Simulation summary

Compound  Symmetry  System  Functional  Calculated band gap [eV]
BaO$_3$Pd  P6$_3$mc  -  PBEsol  1.58
Al$_2$FeMn$_2$Ti$_2$V  P$\bar{4}$m2  -  PBEsol+DMFT  0.00
Pd$_4$Sc$_3$Ti  I4/mmm  +2% biaxial strain in the (001) plane  TPSS  0.00
CdO$_4$Sc$_2$  Fd$\bar{3}$m  at 4 GPa  B1WC  4.32
CsSbTe$_2$  R3m  -  DD-RSH-CAM  1.08
Ga$_8$P$_7$Sb  I$\bar{4}$2m  +1.6% biaxial strain in the (001) plane, other dimensions held  mTASK  2.13
CaMgPt4  F-43m  -  HSE06  0.00
AlB$_4$N$_3$P$_2$  R3m  -  r²SCAN  0.69